Q: What does HSE06 ΔSCF on r²SCAN+rVV10 geometries give for a surface Al atom (bonded to 3 O, and to F of the adsorbate; 0.3 Å above the adsorbate-free surface's top heavy atom) beside intact adsorbed ClF3 on clean (0001)-oriented α-Al2O3 surface (adsorbed at a surface density of 0.73 × 10¹⁴ per cm²) (remark: its lab check passed, but had no case like this; its calibration, in a metal, may not carry over; at best metastable, as a reacted form is lower)?
A: The E_B(Al 2p3/2) (adsorbate-free surface E_vac = 0, calibrated to one experimental line) is 78.66 eV.

Q: What does RPBE ΔSCF on r²SCAN+rVV10 geometries give for a surface Al atom (bonded to 6 Ru and 2 Al, and to F of the adsorbate; 0.1 Å above the adsorbate-free surface's top heavy atom) beside reacted SF6 (split into F3S (on Ru), 2 × F (on Al and Ru) and F (on Al)) on clean RuAl(110) (adsorbed at a surface density of 1.00 × 10¹⁴ per cm²) (remark: its lab check passed, but had no case like this; its calibration, in a metal, may not carry over; other products may be lower)?
A: The E_B(Al 2p3/2) (E_F = 0, calibrated to one experimental line) is 72.33 eV.

Task: estimate the PBEsol ΔSCF on r²SCAN+rVV10 geometries result for a surface Al atom (bonded to 6 Ni and 2 Al, and to F of the adsorbate; 0.1 Å above the adsorbate-free surface's top heavy atom) beside reacted CF2 (split into CF (on Al and Ni) and F (on Al)) on clean NiAl(110) (adsorbed at a surface density of 1.08 × 10¹⁴ per cm²) (remark: its lab check passed, but had no case like this; its calibration, in a metal, may not carry over; other products may be lower).
Answer: E_B(Al 2p3/2) (E_F = 0, calibrated to one experimental line) 72.93 eV